DFT results

| Compound | Space group | Case | Theory | Remark | Result |
|---|---|---|---|---|---|
| Ti5FeN6 | C2/m, monoclinic | - | r2SCAN | not the ground state | minimum interatomic distance 2.087 angstrom |
| Sn3Te4 | R-3m, rhombohedral | As substitutional on Sn (As_Sn) (site 2 of 2), 1 out of 12 | LDA | doubtful: it includes the strain energy of another functional's geometry | substitutional energy 0.67 eV |
| Nb2Co2In | P4/mbm, tetragonal | (100) face, d_slab = 3.5 Å | MS0 | - | net magnetic moment μ 0.67 μ_B/atom |
| BaIrPtGa2 | P4/nmm, tetragonal | - | r2SCAN | - | a 4.414 angstrom; lattice parameter c 10.54 angstrom |
| NbRhCoGa | F-43m | (110) surface, 10.7 Å film | r2SCAN | doubtful: it includes the strain energy of another functional's geometry | surface energy γ 2.19 J/m^2 |
| MgMnCu2S4 | I-42m | (100) surface, 5.3 Å film | PET-OMat-S (machine-learned potential) | - | surface energy γ 0.82 J/m^2 |
| Nb13W3 | Amm2, orthorhombic | neutral missing Nb atom (v_Nb) (site 6 of 7), in the niobium-rich limit, using a cell of 32 atoms | PBEsol | - | ΔE_f 3.15 eV |
| AgRu | R-3m, rhombohedral | (11-20) face, d_slab = 8.1 Å | PBEsol | - | surface energy γ 1.81 J/m^2 |
| InMnF3 | Ama2, orthorhombic | - | HSE06 | not the ground state | largest atomic spin magnetic moment 4.284 Bohr magnetons |
| SrCoSi | P4/nmm, tetragonal | (100) face, d_slab = 5.8 Å | r2SCAN | - | computed band gap E_g 0.00 eV |
| SrAuGa2Sn | Imm2, orthorhombic | (100) face, d_slab = 6.5 Å | r2SCAN | - | computed band gap E_g 0.00 eV |
| Ca2RuAlO6 | Fm-3m | - | r2SCAN | not the ground state | E_f -2.56 eV per atom |
| C15 TaCo2 | Fd-3m | Sb substituting for Co, 1 in 16 | r2SCAN | - | a 6.828 angstrom; average distance from the dopant site to its 6 nearest neighbors 2.500 angstrom; relative variation of the volume per atom 3.314 % |
| Cs2NH5 | Cm | (010) surface, 4.4 Å film | HSE06 | - | surface energy γ 0.10 J/m^2 |
| MgVGaO4 | Imma, orthorhombic | - | LDA | - | DOS within ~0.4 eV of E_F 0.387 states/eV per atom; spin polarisation near the Fermi level 86.66 %; largest atomic spin magnetic moment 1.722 Bohr magnetons |
| Sr3Cu2Ge3 | Cmcm, orthorhombic | - | HSE12s | - | DOS within ~0.4 eV of E_F 0.413 states/eV per atom |